Calculated properties

Q: What does DFT (r2SCAN) give for Ge on Hf's site near the interface of amorphous HfO2 on amorphous SiO2 (0.1 Å into the amorphous HfO2 from interface 2, at a site bonded to 7 O) (remark: one site in one model; a metastable level in HSE06; the glass itself may hold the carrier; includes a wider rearrangement of the stack; involves a charge at which the stack's own anions bond to each other; not converged with the cell's size; the same calculation in HSE06 missed its lab check)?
A: The +2/+1 trap level above the valence band edge of amorphous HfO₂ is 0.83 eV.

Task: estimate the hybrid DFT (HSE06) result for near-interfacial oxygen vacancy in the Al₂O₃/In₀.₅Ga₀.₅As(110) system (4.2 Å into the amorphous Al2O3 from interface 2, the lower (110) face of In0.5Ga0.5As against Al2O3, at a site bonded to 3 Al) (remark: one site in one model).
Answer: net spin moment, q = +1 1 μB, smallest Al-Al interatomic distance across the vacant site (charge state +1) 2.75 Å and largest local magnetic moment by Hirshfeld analysis, on Al, charge state +1 0.32 μB

Task: estimate the r2SCAN+rVV10 on rev-vdW-DF2 geometries result for an ordered monolayer of the amine C18H39N (R-NH2 → RNH2*, R = octadecyl) on clean MgO(100) surface (remark: this kind of calculation missed its lab check).
Answer: optimal packing density among 3.25, 3.79 and 4.55 (lowest energy per molecule) 4.55 molecules/nm²

Task: estimate the LAK on r2SCAN geometries result for an O atom (bonded to 2 In and 2 Zn; 2.72 Å from the defect) at an O vacancy (charge 0; the missing O was bonded to 2 In and 1 Ga; nearest metals Ga at 1.5 Å, In at 1.7 Å, In at 2.2 Å, Ga at 3.3 Å and Ga at 3.5 Å) in a-InGaZnO (In:Ga:Zn = 1:1:2) (remark: such values missed their lab check; a learned potential made the glass).
Answer: C_Q (e²qQ/h) of ¹⁷O -3.38 MHz

Task: estimate the r2SCAN with semicore states result for an O atom (bonded to 3 Ga and 1 Zn at 1.90 to 2.12 Å) in gallium zinc oxide (amorphous, 1 Ga per 1 Zn) (defect-free, quenched sample 4) (remark: such values missed their lab check; a learned potential made the glass).
Answer: C_Q (e²qQ/h) of ¹⁷O 3.09 MHz

Task: estimate the r2SCAN on r2SCAN+rVV10 geometries result for a Pt atom (in C3H9Pt; bonded to 3 C, and to 4 Al of the surface) of reacted Pt(MeCp)Me3 (split into C3H9Pt (on Al) and C6H7 (on Al)) on bare Al(111) (coverage 0.91 per nm²) (remark: other products may be lower).
Answer: Bader charge on Pt in the ground state -1.54 e, net Bader charge of the core-ionized platinum atom, core-hole charge included -1.34 e and screening electrons gained by the adsorbate with the core hole (Bader count, which overstates charge transfer) 0.69

Task: estimate the r2SCAN molecular dynamics result for the recoil ejection of SiO2 from the surface of Si₀.₅Ge₀.₅(100)-(2×1) with one H on each dimer atom, then O added at 3.3 per nm² (kick along the outward normal to the group SiO2 as a whole with ligands that it shared with its neighbours, which has 1 Si-Ge, 1 Si-O and 2 O-Si bonds to the surface and whose Si lies 2.69 Å below the highest atom, 1.22 nm² cell at 0 K, one trajectory after a recoil of 16.15 eV).
Answer: ΔE_pot at 7.64 fs 2.84 eV, ΔE_pot at 16.3 fs 5.81 eV, ΔE_pot at 25.28 fs 7.06 eV, ΔE_pot at 37.28 fs 7.46 eV, ΔE_pot at 50.78 fs 8.09 eV and ΔE_pot at 65.63 fs 8.80 eV

Q: What does B3LYP-D4/C-PCM give for transition state 1 of the Si(OH)₃-Ge(GeH₃)₃ + HF₂⁻ reaction in water (Si–Ge scission, cluster model of SiGe) (3 further explicit waters, etchant at 1 mol/L, associative path; at this point: Si-F forms)?
A: The distance between the central Si and the leaving Ge is 2.379 Å, the imag. freq. (abs. value) is 163 1/cm, the bond-forming Si–F distance is 2.307 Å and the ∠(forming bond, bond to LG) is 79 degrees.

Task: estimate the DFT (r2SCAN) result for an O atom (bonded to 3 In and 1 Ga; 3.31 Å from the defect) at interstitial H (charge -1; as H on metal; nearest metals Ga at 1.7 Å, In at 1.9 Å, In at 2.9 Å, In at 3.2 Å and Ga at 3.6 Å) in indium gallium oxide (amorphous, 2 In per 1 Ga) (remark: not checked against measurements; a learned potential made the glass; usually not the lowest form at this charge; without the cell's charged background, about 0.2 eV higher per unit of positive charge; with the core hole its sign may differ).
Answer: initial-state O 1s core-level shift (CLS) from the mean O binding energy in the defect-free film 0.06 eV and initial-state ΔBE(O 1s) vs. the same atom without the defect 0.02 eV

Q: What does r2SCAN+rVV10 give for NH2 adsorbed on bare Si(111), with adatoms and rest atoms (2×2) (coverage 0.65 per nm², intact) (remark: the gap nearly closes, so it's sensitive to the cell and method)?
A: The shift in the local vacuum level above the surface upon adsorption is -0.19 eV and the adsorbate spin magnetic moment from Hirshfeld partitioning (absolute value) is 0.00 μB.

Q: What does DFT (r2SCAN) give for interstitial F next to interstitial O in diamond-cubic Ge (space group Fd-3m) (at the measured lattice, charge +1, Cs symmetry)?
A: The mean bond length d_O–Ge from the defect O to its 2 nearest Ge atoms (64-atom host supercell, 1×1×1 k-mesh) is 1.795 Å, the smallest bond length r(F–Ge) at the defect centre (64-site cell, one-point Brillouin-zone sampling) is 1.883 Å and the total magnetic moment (spin contribution) is 0 μB.

Task: estimate the DFT (r2SCAN) result for In diffusing by the vacancy mechanism in cubic ZrC (space group Fm-3m, #225) (on C's site, paired with a vacancy of C).
Answer: magnetic moment of In in the lowest-energy state 0 μB, ground-state relaxation volume 19.8 Å^3, minimum In-Zr distance in the ground state 2.60 Å and minimum In-C distance in the ground state 3.29 Å

Q: What does HSE06 ΔSCF on r2SCAN geometries give for an In atom (with a share of the trapped electrons; neighbours O at 2.17, 2.24, 2.25 and 2.26 Å; nearest metal In at 2.86 Å; 1.8 Å from the defect) at an O vacancy with one H 2.1 Å away (charge -1; as H on metal; the missing O was bonded to 3 In; the metals nearest to the vacant site are In at 1.7 Å, In at 1.8 Å, In at 2.2 Å, In at 3.6 Å and In at 3.9 Å) in indium zinc oxide (amorphous, 5 In per 1 Zn) (remark: not checked against measurements; a learned potential made the glass; the structure isn't a minimum in HSE06; metals trap two of the electrons, and in HSE06 such forms are almost never as stable as charge +1; without the cell's charged background, about 0.2 eV higher per unit of positive charge)?
A: The EB(In 3d) − ⟨EB(In 3d, defect-free film)⟩ is 0.03 eV.

Task: estimate the PBE0-D3(BJ)/SMD//B3LYP-D4 with no outer waters result for the aqueous equilibrium [Hg(H₂O)₆]²⁺ + C₁₀H₁₂N₂O₈⁴⁻ ⇌ [Hg(C₁₀H₁₂N₂O₈)(H₂O)]²⁻ + 5 H₂O (ligand, in any protonation state: ethylenediaminetetraacetate) (remark: the same calculation in ωB97M-V/SMD missed its lab check; the method's mean absolute error on like measurements is 10.0 log units).
Answer: lg K for complex formation at 25 °C 45.3

Q: What does r2SCAN+rVV10 give for the band of the up-and-down vibration of H bonded to three Rh (mixed with the in-plane vibration of H bonded to three Rh; one mode per cell) at the reacting site after the step SiH2Cl* → SiH2* + Cl* (earlier: SiH2Cl2 dissociates at its bond to Cl) on pristine Rh(111) slab (1.0 nm² cell) (remark: the product may have lower forms)?
A: The share of the assigned vibration in the band is 70 %.

Task: estimate the DFT (r2SCAN) result for an O atom (bonded to 1 Ga and 2 Zn; to 1 Ga and 3 Zn without the defect; 1.94 Å from the defect) at interstitial H (charge +1; as a hydroxyl; nearest metals Ga at 2.4 Å, Zn at 2.6 Å, Zn at 2.6 Å, Ga at 2.8 Å and Zn at 3.1 Å) in a-InGaZnO (In:Ga:Zn = 1:3:6) (remark: such values missed their lab check; a learned potential made the glass).
Answer: C_Q (e²qQ/h) of ¹⁷O 4.75 MHz and quadrupolar asymmetry 0.47

Q: What does transition-state theory with Eckart tunneling on ωB97M-V//ωB97X-D3(BJ) give for the gas-phase abstraction Rh(EtCp)(CO)2 + O → Rh(cyclo[C(CHCH3)CHCHCHCH])(CO)2 + OH (remark: not checked against measurements; overstated, as the saddle lies below the reactants)?
A: The log₁₀[k∞(100 °C)/(cm³ molec⁻¹ s⁻¹)] is -9.3, the log₁₀[k∞(200 °C)/(cm³ molec⁻¹ s⁻¹)] is -9.3, the log₁₀[k∞(300 °C)/(cm³ molec⁻¹ s⁻¹)] is -9.6 and the log₁₀[k∞(400 °C)/(cm³ molec⁻¹ s⁻¹)] is -9.8.

Q: What does RPBE give for H grain boundary diffusion along the Σ9 (221)[1-10] symmetric tilt boundary in fcc Cu (remark: the same calculation in r2SCAN missed its lab check)?
A: The interstitial H migration energy along [1-10] is 0.15 eV and the interstitial H migration energy along [11-4] is 0.36 eV.

Task: estimate the transition-state theory on r2SCAN+rVV10 result for an isolated Sn adatom at the B-type step (triangular microfacet) on Ir(111) (remark: this method missed its lab check on barriers; the program warned about an electronic state).
Answer: rate constant k(25 °C) per path for hops along the step's lower edge 23000 s⁻¹, rate constant k(100 °C) per path for hops along the step's lower edge 870000 s⁻¹, rate constant k(250 °C) per path for hops along the step's lower edge 5.4e+07 s⁻¹ and rate constant k(400 °C) per path for hops along the step's lower edge 5.3e+08 s⁻¹

Task: estimate the RPBE//rev-vdW-DF2 result for the AlH(CH₃)₂* → AlH(CH₃)* + CH₃* step on a mixed Al/Sc-terminated Al₃Sc(111) slab carrying 8.6 co-adsorbed Cl per nm² (1.16 nm² cell).
Answer: forward activation barrier from the adsorbed reactant 1.52 eV

Q: What does DFT (r2SCAN) give for Mg_Ga-S_P in zincblende GaP (charge 0, atom: P with 3 Ga at 2.32 to 2.34 Å and 1 Mg at 2.45 Å, 2.5 Å from the defect)?
A: The ground-state Bader charge of P is -1.05 e and the Bader charge difference Δq of P (defective minus pristine crystal) is -0.25 e.

Q: What does RPBE//rev-vdW-DF2 give for Al(CH3)2I adsorbed on Al/Cu-terminated η2-CuAl(001) (axes b < c < a) (remark: the same calculation in rev-vdW-DF2 missed its lab check)?
A: The adsorption energy (negative values indicate binding) is -0.77 eV and the formation energy w.r.t. Al(s) + CH₄(g) + HI(g) + H₂(g) is -0.42 eV.

Q: What does r2SCAN on HSE06 geometries give for the point defect Ru_Si in 4H-SiC (4H polytype, charge -1, spin 1/2, on the hexagonal site of Si, about Cs symmetry, nucleus: Ru with 4 C at 2.00 to 2.07 Å, part of the defect and with the most spin) (remark: transition-metal guests' couplings missed their lab check; the orbital term is left out, and may be large)?
A: The ¹⁰¹Ru Fermi-contact hyperfine parameter is 30.6 MHz and the dipolar hyperfine coupling T of ruthenium-101 (A∥ = a_iso + 2T) is -26.2 MHz.

Q: What does r2SCAN+rVV10 give for the reaction Ge-Se + H2 → Ge-H + H-Se of one molecule with one Ge-Se bond in amorphous GeSe2 (at one 2.53 Å bond picked for a low transition state, with the attacked Ge bonded to 3 Se, and the leaving Se to 2 Ge at an angle of 89° to the bond) (remark: a learned potential made the glass)?
A: The zero-point shift in the energy of the molecular precursor state at the bond (free gas and empty glass as reference) is 0.08 eV, the change in zero-point energy from the isolated gas molecule and empty glass to the transition state is 0.08 eV and the zero-point energy correction to the reaction energy (relative to the free gas and the empty glass) is 0.13 eV.

Task: estimate the PBEsol ΔSCF on r2SCAN+rVV10 geometries result for an N atom (bonded to 2 C and Hf, and to Zr of the surface; one of 2 alike) of intact adsorbed Hf(NEtMe)4 on hydroxylated monoclinic ZrO₂(-111) surface (4.5 bridging OH/nm²) (coverage 0.75 per nm²) (remark: its lab check passed, but had no case like this; at best metastable, as a reacted form is lower; a bond of the surface opens).
Answer: N 1s core ionization energy (relative to the vacuum level of the surface with no adsorbate, calibrated using one experimental peak) 402.34 eV

Task: estimate the r2SCAN on r2SCAN+rVV10 geometries result for intact adsorbed SiCl2 on pristine C54 TiSi₂(001) (coverage 0.64 per nm²) (remark: the thin slab distorts; the surface is metastable, as it has a lower form; at best metastable, as a reacted form is lower).
Answer: electron work function (EWF) with adsorbate 3.98 eV

Task: estimate the DFT (r2SCAN) result for the point defect Cu_La in hexagonal La₂O₃ (charge 0).
Answer: average Bader charge of 2 O atoms 4.1 Å from the defect center -1.37 e, atoms-in-molecules (AIM) charge of one lanthanum atom 5.8 Å from the defect's center 2.09 e and atoms-in-molecules (AIM) charge of one lanthanum atom 5.9 Å from the defect's center 2.09 e

Task: estimate the r2SCAN+rVV10 result for the point defect Ir_Al in cubic ordered In₀.₇₅Al₀.₂₅As (space group P-43m, #215) (an ordered alloy) (remark: this charge state isn't settled).
Answer: QTAIM charge of the Ir atom with the defect in the 0 charge state -0.21 e and QTAIM charge of the Ir atom with the defect in the -1 charge state -0.23 e

Task: estimate the rev-vdW-DF2//r2SCAN+rVV10 result for the reaction Zr(OiPr)* + F* + iPrOH(g) → Zr(OiPr)2* + HF(g) at a top Zr atom (originally bonded to 6 F; already out on the surface, 6.4 Å from its lattice site) on F-terminated m-ZrO₂(-111) (18.0 F nm⁻²) (in a rebuilt form of the surface, 1.33 nm² cell) (remark: not checked against measurements; includes a rearrangement of the surface; the last uptake includes an O atom's return to its site; the surface has many rebuilt forms, and lower ones may exist; the surface is metastable, as it has a lower form).
Answer: reaction energy of ligand uptake -0.33 eV

Task: estimate the r2SCAN+rVV10 on rescaled r2SCAN geometries result for H migration by the interstitial mechanism in MoSi2 (space group I4/mmm) (remark: not checked against measurements).
Answer: Em (3D diffusion, without ZPE) 0.78 eV and 3D diffusion barrier with r2SCAN zero-point correction 0.74 eV

Q: What does r2SCAN+rVV10 give for a short-circuited capacitor of tetragonal P4mm PbTiO₃(001) with Ru-terminated RuAl(001) electrodes (16 cation planes thick, ending in TiO2 below and PbO above, CsCl-type RuAl strained to fit the film, abrupt single-domain model, polarized away from the top interface, planes counted from the interface that the polarization points away from) (remark: not checked against measurements; the electrode is strained by up to 8.0%)?
A: The out-of-plane component of the cation–anion relative polar displacement for cation layer 7 is 0.41 Å, the out-of-plane component of the cation–anion relative polar displacement for cation layer 8 is 0.31 Å, the out-of-plane component of the cation–anion relative polar displacement for cation layer 9 is 0.41 Å, the out-of-plane component of the cation–anion relative polar displacement for cation layer 10 is 0.31 Å, the out-of-plane component of the cation–anion relative polar displacement for cation layer 11 is 0.41 Å and the out-of-plane component of the cation–anion relative polar displacement for cation layer 12 is 0.30 Å.

Task: estimate the HSE06 on r2SCAN geometries result for hydrogen interstitial at the In-core Lomer edge dislocation in cubic InP (space group F-43m, #216) (Burgers vector 1/2⟨110⟩, line along ⟨110⟩, glide plane (001), core structure: 5/7 ring, one defect per 16.7 Å of line) (remark: the same calculation in r2SCAN missed its lab check in Si; includes the potential of a charged line, which depends on the cell; the crystal between the cell's cores is strongly sheared).
Answer: binding energy to the dislocation (positive = attractive) at a Fermi level 0.59 eV above the VBM 1.19 eV and binding energy to the dislocation (positive = attractive) at a Fermi level 0.91 eV above the VBM 1.19 eV